| Formula | Symmetry | System | Theory | Remark | Result |
|---|---|---|---|---|---|
| K2NaCrH6 (110) surface | Fm-3m, No. 225 | 8.5 Å thick layer | GAM | doubtful: it includes the strain energy of another functional's geometry | surface energy per unit area 0.4 J m-2 |
| ordered Sn0.2Ge0.8S0.4Te0.6 | Cm, No. 8 | selenium incorporated on the sulfur sublattice (Se_{S}) (3-fold site), 1/6 substitution | optB88-vdW | doubtful: the cells may differ in a second way, such as a distortion that only some of them made, so their differences needn't come from the stated change | calculated widest band gap in the vicinity of the Fermi level 0.553 eV; calculated HOMO-LUMO energy gap ΔE_HL 0.553 eV |
| Mn2Fe4PdPtCo4 | C2/m, No. 12 | - | DFT (PBEsol) | - | magnetization M 2.2 μB per atom |
| TiTa | Cmmm | (100) surface, 4.6 Å film | HSE06 hybrid DFT | doubtful | average DOS within approximately ±0.2 eV of the Fermi level 1.199 states/eV per atom |
| M-GdNbO4 | - | - | PBEsol+SOC | - | magnetization M 1.2 μB per atom |
| Hf6CN5 | R-3, No. 148 | neutral carbon-on-nitrogen antisite (C_{N}) (site 2 of 3), 48-atom supercell, referenced to the pure elements | HSE06 hybrid DFT | doubtful: it includes the strain energy of another functional's geometry | formation energy 1.9 eV |
| CsCl-type LaAg | - | - | MS0 | doubtful: it includes the strain energy of another functional's geometry | formation enthalpy -0.3 eV per atom |
| BeAg2SiTe4 | I-4, No. 82 | gold incorporated on the silver sublattice (Au_{Ag}) (site 1 of 2), 1/16 substitution | DSH | - | calculated widest band gap in the vicinity of the Fermi level 1.857 eV; calculated HOMO-LUMO energy gap ΔE_HL 1.857 eV |